Calculated properties

[r2SCAN] oxygen interstitial near the heterointerface of an amorphous HfO₂ film on amorphous InGaZnO₄, 3.8 Å from interface 1 on the amorphous HfO₂ side, 3 Hf neighbours at q = +2, 1 Ga, 2 Hf and 1 In neighbours at q = -2 (remark: one site in one model; one charge is only metastable; the defect moves or rebonds away from this site; the same calculation in HSE06 missed its lab check): 0/-1 CTL referenced to the VBM of amorphous InGaZnO₄ = 1.89 eV
[TASK] missing O atom with Se added, near the boundary of amorphous SiO₂ on amorphous InGaZnO₄, 0.8 Å from interface 1 on the amorphous InGaZnO₄ side (remark: one site in one model; a metastable level in HSE06; the glass itself may hold the carrier; the same calculation in HSE06 missed its lab check): +1/0 CTL referenced to the VBM of amorphous InGaZnO₄ = 0.67 eV